Simulation summary

LaF3(0001), ligand transfer F* + AlCl2(CH3) → Cl* + AlFCl(CH3), which hands Cl to a top La atom (originally bonded to 9 F), 1.33 nm² cell
functional: r2SCAN+rVV10
change in zero-point energy on adsorption, before reaction: 0.05 eV

H-covered Ge(111), reaction CH3(g) + H* → CH4(g) (abstraction by a radical) at a surface Ge atom, 1.25 nm² supercell
functional: r2SCAN+rVV10
zero-point vibrational contribution to ΔE$_{ads}$ in the pre-reaction state: 0.04 eV
zero-point energy correction to the reaction energy from the separated reactants to the separated products: 0.20 eV